Simulation summary

crystal, system, method, remark, oxygen-17 quadrupolar coupling C_Q [MHz]
"In-Ga-Zn oxide (amorphous, 2:3:1 metal atomic ratio)", "O atom (bonded to 2 In and 2 Zn; 3.60 Å from the defect) at an O vacancy (charge 0; the missing O was bonded to 1 In, 1 Ga and 2 Zn; nearest metals Ga at 1.3 Å, Zn at 1.8 Å, Zn at 1.9 Å, In at 2.4 Å and In at 3.3 Å)", LAK on r2SCAN geometries, such values missed their lab check; a learned potential made the glass, -2.15
amorphous In-Ga-Zn oxide (In:Ga:Zn = 1:4:1), "O atom (bonded to 2 Ga and 1 Zn at 1.87 to 1.90 Å), defect-free, quenched sample 5", r2SCAN with semicore states, such values missed their lab check; a learned potential made the glass, 6.80